DFT results

[r2SCAN with semicore states] a-InGaZnO4 (low density, 4.75 g/cc), O atom (bonded to 2 Ga and 1 Zn at 1.89 to 1.98 Å), non-defective cell, melt-quench realization 2 (remark: such values missed their lab check; a learned potential made the glass): ¹⁷O QCC (C_Q) = -4.44 MHz
[rev-vdW-DF2] protonation of adsorbed acac by HCOOH* to form Hacac* and HCOO* on Ir(111), Hacac: acetylacetone (enol), acac: acetylacetonate (remark: this method missed its lab check): E_act vs. separately adsorbed reactants = 0.07 eV